Crystal, Symmetry, Case, Theory, Conduction band minimum below the vacuum level [eV]
(101̄0)-oriented RhNaS₂ surface, P3̄m1, 9.3 Å thick, r²SCAN, 4.65
(001)-oriented CaGeO₃ perovskite surface, Pnma, 10.5 Å thick, SCAN+rVV10, 4.41
Zn3Se2Te, Cc, "(010) surface, 6.1 Å film", HSE12, 3.18
(0001)-oriented CmCl₃ surface, P6₃/m, 8.2 Å thick, HSE, 2.29
(010)-oriented MgLiCl₂Br surface, P2₁/m, 7.5 Å thick, r²SCAN, 2.21
Gd2S3-type Sc2O3, Pnma, "(100) surface, 11.2 Å film", GGA-PBEsol, 4.06
(112̄0)-oriented BeMgSe₂ surface, P3m1, 5.8 Å thick, GGA-PBEsol, 3.21
(112̄0)-oriented Zn₂HgSe₂Te surface, P3m1, 6.3 Å thick, BLYP+D3, 3.68
Cs2TeCl4I2, I4/mmm, "(101) surface, 18.8 Å film", HSE, 3.55
(010)-oriented Y₂Se₂Te surface, Immm, 8.4 Å thick, SCAN+rVV10, 3.59
Cd4ZnS4Se, R3m, "(11-20) surface, 8.2 Å film", GGA-PBEsol, 4.26
Cd4HgS4Se, Cm, "(010) surface, 8.3 Å film", HSE, 4.13